Computed values

Ru-Al compound RuAl4 (space group P-6m2), on the lattice of AgAl4 / r2SCAN / electronic DOS in a window of about ±0.2 eV centered on the Fermi energy 0.463 states/eV per atom
lutetium oxide (Lu4O) (space group Pm-3m) / r2SCAN (remark: doubtful) / electronic DOS in a window of about ±0.2 eV centered on the Fermi energy 1.255 states/eV per atom
Pt-Rh-Al compound PtRhAl2 (space group I-4m2), on the lattice of PtNiAl2 / LDA / electronic DOS in a window of about ±0.2 eV centered on the Fermi energy 0.424 states/eV per atom / average Fermi velocity 5.807 10⁵ m/s
potassium zinc fluoride (K3ZnF6) (space group P-1), +3% biaxial strain in the (001) plane, other dimensions held / r2SCAN+D3(BJ) (remark: doubtful: a missing or small moment may come from starting with too little spin, or none) / electronic DOS in a window of about ±0.2 eV centered on the Fermi energy 1.029 states/eV per atom
Ti-Ag compound TiAg2 (space group P4/nmm) / HISS / electronic DOS in a window of about ±0.2 eV centered on the Fermi energy 0.407 states/eV per atom
titanium tantalum tungsten nitride (Ti2TaW2N5) (space group P3m1) / LDA / electronic DOS in a window of about ±0.2 eV centered on the Fermi energy 0.388 states/eV per atom
tungsten palladium nickel germanide (WPdNi2Ge2) (space group P4mm) / HSE06 / electronic DOS in a window of about ±0.2 eV centered on the Fermi energy 0.438 states/eV per atom / modulus of rigidity (Hill average) 65.08 GPa / Hill-averaged Young's modulus 176.6 GPa / elastic stiffness coefficient c11 250.8 GPa / elastic stiffness coefficient c12 184.8 GPa / elastic stiffness coefficient c13 167.2 GPa
V-In compound V2In (space group I4/mmm) / TM / electronic DOS in a window of about ±0.2 eV centered on the Fermi energy 0.734 states/eV per atom / average Fermi velocity 3.342 10⁵ m/s
Ca-Sn compound CaSn (space group Cmcm) / PBEsol / electronic DOS in a window of about ±0.2 eV centered on the Fermi energy 0.529 states/eV per atom / average Fermi velocity 4.161 10⁵ m/s / modulus of rigidity (Hill average) 24.07 GPa / Hill-averaged Young's modulus 60.57 GPa / ν_VRH 0.258 / aggregate compressional wave velocity V_P 4.055 km s⁻¹
cubic TiAl3 / r2SCAN / electronic DOS in a window of about ±0.2 eV centered on the Fermi energy 0.550 states/eV per atom / average Fermi velocity 5.427 10⁵ m/s / modulus of rigidity (Hill average) 79.29 GPa / Hill-averaged Young's modulus 193.9 GPa / relative energy vs. the I4/mmm polymorph 22.39 meV atom⁻¹ / ν_VRH 0.223 [observed: TiAl3 (I4/mmm): Poisson's ratio 0.18; TiAl3 (tI8, I4/mmm): shear modulus 93 GPa (polycrystal, average of single-crystal constants), Young's modulus 215.7 GPa (polycrystal, average of single-crystal constants)]
barium arsenide (BaAs3) (space group C2/m), +1.6% biaxial strain in the (001) plane / vdW-DF3-opt2 / electronic DOS in a window of about ±0.2 eV centered on the Fermi energy 0.112 states/eV per atom / energy difference ΔE with respect to the unstrained lattice 3.016 meV atom⁻¹ / ⟨σ_∥⟩ (tension positive) 1.174 GPa
Ag-Cu-Ga compound Ag4Cu2Ga (space group I4/mmm) / PBEsol / electronic DOS in a window of about ±0.2 eV centered on the Fermi energy 0.276 states/eV per atom / modulus of rigidity (Hill average) 32.32 GPa / Hill-averaged Young's modulus 88.53 GPa / elastic stiffness coefficient c11 154.8 GPa / elastic stiffness coefficient c12 82.78 GPa / elastic stiffness coefficient c13 108.3 GPa
In4 P1 Sb3 (space group R3m) / PBEsol / electronic DOS in a window of about ±0.2 eV centered on the Fermi energy 0.051 states/eV per atom
Ca-Pt-Al compound CaPtAl3 (space group I4mm) / PBEsol / electronic DOS in a window of about ±0.2 eV centered on the Fermi energy 0.428 states/eV per atom / modulus of rigidity (Hill average) 33.26 GPa / Hill-averaged Young's modulus 88.18 GPa / elastic stiffness coefficient c11 116.6 GPa / elastic stiffness coefficient c12 50.06 GPa / elastic stiffness coefficient c13 75.84 GPa
yttrium zirconium antimonide (YZrSb) (space group P4/nmm) / HSE06 / electronic DOS in a window of about ±0.2 eV centered on the Fermi energy 0.715 states/eV per atom / modulus of rigidity (Hill average) 43.98 GPa / Hill-averaged Young's modulus 113.2 GPa / elastic stiffness coefficient c11 116.9 GPa / elastic stiffness coefficient c12 79.81 GPa / elastic stiffness coefficient c13 58.75 GPa
tantalum tin selenide (TaSnSe2) (space group P-6m2), -0.75% uniaxial strain along [1-100] / rev-vdW-DF2 / electronic DOS in a window of about ±0.2 eV centered on the Fermi energy 0.436 states/eV per atom / average Fermi velocity 5.062 10⁵ m/s / energy difference ΔE with respect to the unstrained lattice 0.448 meV atom⁻¹ / uniaxial tensile stress (negative in compression) -0.851 GPa